1. Br-modified Ge(100) (6.3 Br atoms/nm² added to the clean p(2×2) buckled-dimer surface), recoil ejection of Br from the surface, single trajectory, topmost Br bonded to 1 surface Ge atom and given 3.941 eV of kinetic energy along the outward normal, 1.28 nm² supercell, T = 0 K: r2SCAN molecular dynamics sphere-integrated magnetic moment on the Br after 17.28 fs 0.00 μ_B, sphere-integrated magnetic moment on the Br after 38.39 fs 0.00 μ_B, sphere-integrated magnetic moment on the Br after 64.73 fs 0.00 μ_B, sphere-integrated magnetic moment on the Br after 98.61 fs 0.40 μ_B, sphere-integrated magnetic moment on the Br after 134.61 fs 0.50 μ_B
2. aminated monoclinic HfO2(001), with 3.8 bridging NH2 and 3.8 bridging OH per nm², then modified (NH2 replaced by Br: 2.8 per nm²), recoil ejection of Br from the surface, kick along the outward normal to the Br atom, which has 2 Br-Hf bonds to the surface and lies 0.15 Å below the highest atom, 1.06 nm² cell at 0 K, one trajectory after a recoil of 5.984 eV: r2SCAN molecular dynamics sphere-integrated magnetic moment on the Br after 14.8 fs 0.00 μ_B, sphere-integrated magnetic moment on the Br after 28.3 fs 0.00 μ_B, sphere-integrated magnetic moment on the Br after 43.3 fs 0.00 μ_B, sphere-integrated magnetic moment on the Br after 61.3 fs 0.00 μ_B, sphere-integrated magnetic moment on the Br after 79.3 fs 0.00 μ_B, sphere-integrated magnetic moment on the Br after 98.8 fs 0.00 μ_B